[r²SCAN+rVV10] SbCl3 in P63/m: total magnetic moment per atom = 0.00 μB per atom
[r²SCAN] PtBiSb in P213: total magnetic moment per atom = 0.00 μB per atom
[r²SCAN] ScBrO2 in R-3m: total magnetic moment per atom = 0.00 μB per atom
[r²SCAN+rVV10] Sn3Bi2Sb6 in R-3m: total magnetic moment per atom = 0.00 μB per atom
[r²SCAN+rVV10] Li3NbS4 in P-43m: total magnetic moment per atom = 0.00 μB per atom
[r²SCAN] KScP2O7 in R3: total magnetic moment per atom = 0.00 μB per atom
[r²SCAN] Sc2Rh2H in P4/mmm: total magnetic moment per atom = 0.00 μB per atom
[r²SCAN+rVV10] RbLiS in P4/nmm: total magnetic moment per atom = 0.00 μB per atom
[r²SCAN] CaCl2F8 in I422: total magnetic moment per atom = 0.00 μB per atom
[r²SCAN] Zr4CuP in I422: total magnetic moment per atom = 0.00 μB per atom
[r²SCAN] TiPdSb in F-43m (remark: the magnetic order is undecided): total magnetic moment per atom = 0.00 μB per atom
[r²SCAN+rVV10] Lu5Ir2 in C2/c: total magnetic moment per atom = 0.00 μB per atom
[r²SCAN] Cs2ZrS2Cl2 in I4/mmm: total magnetic moment per atom = 0.00 μB per atom
[HSE06] Ba2ZnWO6 in Fm-3m: total magnetic moment per atom = 0.00 μB per atom
[r²SCAN] TlLuO2 in R-3m: total magnetic moment per atom = 0.00 μB per atom
[r²SCAN+rVV10] KSe in Immm: total magnetic moment per atom = 0.00 μB per atom
[r²SCAN] Hg3V2O8 in P21/c: total magnetic moment per atom = 0.00 μB per atom
[r²SCAN] CsNdHgSe3 in Cmcm (remark: 4f moments left out): total magnetic moment per atom = 0.00 μB per atom
[r²SCAN+rVV10] KAg3Se2 in C2/m: total magnetic moment per atom = 0.00 μB per atom
[r²SCAN+rVV10] CsSb2ClF6 in Cm: total magnetic moment per atom = 0.00 μB per atom
[r²SCAN] GdHf3H8 in Pm-3m (remark: the magnetic order is undecided): total magnetic moment per atom = 0.60 μB per atom
[r²SCAN+rVV10] HoPS4 in I41/acd (remark: 4f moments left out): total magnetic moment per atom = 0.00 μB per atom
[r²SCAN] CaLu2Co2 in R-3m: total magnetic moment per atom = 0.00 μB per atom
[r²SCAN+rVV10] h-LiBH4: total magnetic moment per atom = 0.00 μB per atom
[r²SCAN] NaLuPd6B2 in Fm-3m: total magnetic moment per atom = 0.00 μB per atom
[r²SCAN] Pb2MgMoO6 in Pmn21: total magnetic moment per atom = 0.00 μB per atom
[r²SCAN] RbClO2 in Cmcm: total magnetic moment per atom = 0.00 μB per atom
[r²SCAN] SrAuIn2 in Cmcm: total magnetic moment per atom = 0.00 μB per atom
[r²SCAN+rVV10] Zn2P3Cl in C2/c: total magnetic moment per atom = 0.00 μB per atom
[rev-vdW-DF2] ZrPI in R-3m: total magnetic moment per atom = 0.00 μB per atom
[r²SCAN+rVV10] Ta2Mo2O11 in R-3m: total magnetic moment per atom = 0.00 μB per atom
[r²SCAN+rVV10] WSI4 in I4: total magnetic moment per atom = 0.00 μB per atom